DFT results

r²SCAN predicts that InCuPr (P-62m, hexagonal) has a bulk modulus of 73 GPa. r²SCAN gives ZnBa2N2 (I4/mmm, tetragonal) (temperature: 300) a lattice thermal conductivity along c at 300 K by the Boltzmann equation in r2SCAN of 3.22 W/(m K). r²SCAN predicts that ScMnN2 (C2/m, monoclinic) has a volume of 10.3 Å³/atom. r2SCAN+rVV10 gives ordered LiCd0.5Zn0.5Ga3As4 (Pmm2, orthorhombic) a bulk modulus of 69 GPa. HSE06 predicts that tetragonal thallium indium selenide (I4/mcm, tetragonal) has a computed least direct gap of 1.10 eV. When TlInSe2 (I4/mcm) is measured, the smallest direct gap is 1.36 eV (TlSe type, single crystal, forbidden direct transition fit, optical absorption). HSE06 gives kesterite ZnCu2SiTe4 a net magnetic moment of 0.00 μB/atom. r2SCAN+rVV10 gives Mg2ScS3 (P63/mmc) a width of the clear window above the lowest plasmon of 0.00 eV, a width of the hyperbolic range of photon energy of 0.13 eV, a chroma C* of 5, a lightness L* of 47, a redness a* of -3 and a yellowness b* of 4. HSE06+D3 gives stannous fluoborate (P4/nnc, tetragonal) a net magnetic moment of 0.00 μB/atom.